Q: What does rev-vdW-DF2 give for gaseous Al2(C11H21N3Si2)2(Me)2 (C11H21N3Si2 has SMILES C[Si](C)(C)N=c1cccc([N-][Si](C)(C)C)[n-]1) (from the crystal with space group P21/c, 4 formula units per primitive cell)?
A: The molecular dipole moment is 2.38 D, the average Al–N bond length is 1.915 angstrom and the average Al–C bond length is 1.959 angstrom.

Task: estimate the RPBE result for Sn diffusion in Cu (bulk) (remark: the same calculation in r2SCAN missed its lab check).
Answer: energy difference between substitutional Sn and the most stable state of Sn there 0.00 eV and energy of the Sn_Cu–v_Cu pair above the most favourable Sn configuration there 0.72 eV

Task: estimate the G0W0@ωB97X-D3(BJ)//ωB97X-D3(BJ) result for gaseous NiCl2(AsH3) (name: (arsine)dichloronickel) (remark: not checked against measurements).
Answer: binding energy of occupied level 7 counted down from the HOMO, degenerate levels counted once 11.3 eV, binding energy of occupied level 8 counted down from the HOMO, degenerate levels counted once 11.4 eV, binding energy of occupied level 9 counted down from the HOMO, degenerate levels counted once 11.4 eV, binding energy of occupied level 10 counted down from the HOMO, degenerate levels counted once 11.7 eV, binding energy of occupied level 11 counted down from the HOMO, degenerate levels counted once 12.0 eV and binding energy of occupied level 12 counted down from the HOMO, degenerate levels counted once 12.0 eV

Task: estimate the rev-vdW-DF2//r2SCAN+rVV10 result for the etch step (*GeH)(*Si)2Si(OH) + H2O(g) → (*GeH)(*Si)Si(OH)2 + *SiH (H2O breaking the Si-Si back bond) on Si0.5Ge0.5(100) with Si–Ge heterodimers capped by OH at Si and H at Ge, on alternate sides of the row (r(Si–O) 1.66 Å, r(Si–Si) 2.35 and 2.37 Å, r(Si–Ge) 2.47 Å in the initial state, 1.22 nm² cell) (remark: not checked against measurements; one random arrangement of the alloy).
Answer: E_ads before reaction (negative = bound) -0.61 eV, reaction energy relative to the separated reactants -0.51 eV and minimum ΔE_rxn over the sites sampled (separated reactants → product) -0.55 eV

Task: estimate the PBEsol ΔSCF on r2SCAN+rVV10 geometries result for an Al atom (in C2H6Al; bonded to 2 C, and to 2 Ge of the surface) of the adsorbed product of the step AlMe3 → AlMe2* + Me* on pristine p(2×2)-reconstructed Ge(100) with buckled dimers (at a coverage of 0.78/nm²) (remark: its lab check passed, but had no case like this; its calibration, in a metal, may not carry over; the product may have lower forms).
Answer: Al 2p3/2 binding energy (referenced to the vacuum level of the adsorbate-free surface, calibrated to one measured line) 77.22 eV

Q: What does LAK on r2SCAN geometries give for an In atom (bonded to 6 O; 3.77 Å from the defect) at an O vacancy (charge 0; the missing O was bonded to 2 In and 1 Ga; nearest metals Ga at 1.6 Å, In at 2.0 Å, In at 2.6 Å, In at 3.1 Å and In at 3.4 Å) in indium gallium oxide (amorphous, 2 In per 1 Ga) (remark: such values missed their lab check, which had only other elements; a learned potential made the glass)?
A: The ¹¹⁵In C_Q is 212 MHz.

Q: What does HISS give for Zr substituting for Si complexed with Zr substituting for Si (Zr(Si)–Zr(Si)) in α-quartz silicon dioxide (P3_221) (N↑ − N↓ equivalent to 1 μB at q = +1 and 0 μB at q = 0) (remark: it has rearranged away from the named sites; the pair isn't bound at some charges)?
A: The generalised configuration coordinate offset ΔQ between the +1 and 0 charge states is 8.54 amu^½ Å and the maximum displacement of any atom between the q = +1 and q = 0 geometries is 0.63 angstrom.

Q: What does r2SCAN+rVV10 give for one Ne atom in MgSiO3 glass (at one cell's bottleneck, in a ring of 3 Mg, 3 Si and 6 O atoms, centred 1.63 Å from the nearest atom of the undisturbed glass, closest contact Ne to O 2.33 Å, at the transition state) (remark: a learned potential made the glass; bonds of the glass change)?
A: The highest harmonic normal-mode frequency of the gas species with the glass network fixed is 320 cm-1 and the 2nd highest harmonic eigenfrequency of the guest with the glass immobilised is 140 cm-1.

Q: What does PBEsol on r2SCAN geometries give for Co migration by the interstitial mechanism in RuSi (Pm-3m) (remark: not checked against measurements)?
A: The migration barrier in all three dimensions is 0.30 eV and the solution energy at the highest saddle point, relative to bulk Co is 5.79 eV.

Q: What does DFT-r2SCAN give for Sn substituting for P (Sn(P)) in zinc blende gallium(III) phosphide (F-43m) (N↑ − N↓ equivalent to 1 μB at q = 0 and 0 μB at q = -1) (remark: such values missed their lab check)?
A: The PL band width W(0 K) for electron capture by the 0 state is 0.17 eV and the emission FWHM at 0 K for hole capture in charge state -1 is 0.13 eV.

Task: estimate the DD-r2SCAN result for Nb substituting for Hf complexed with In substituting for Hf (Nb(Hf)–In(Hf)) in monoclinic hafnium dioxide (P2_1/c) (lowest formation energy configuration for each q) (remark: not checked against measurements).
Answer: P_min (q = 0), lowest principal value of the elastic dipole tensor P_ij (P > 0 for expansion) -3.3 eV, second-largest principal component of the elastic dipole tensor for charge state 0 (positive if the defect expands the lattice) -1.3 eV and highest principal component of the elastic dipole tensor, P_max (charge state 0, positive for expansion of the host) 0.9 eV

Q: What does optB88-vdW//rev-vdW-DF2 give for the reaction Ni(tmeda)(C2H5)Cl* + H* → Ni(tmeda)Cl* + C2H6* on Al-terminated NiAl(100) (tmeda: tetramethylethylenediamine) (remark: this method puts whole depositions too far uphill; a bond is so stretched that an adsorbate may be little more than its pieces; a pose with a barely broken bond is lower)?
A: The ΔE_rxn (species adsorbed separately) is -1.89 eV.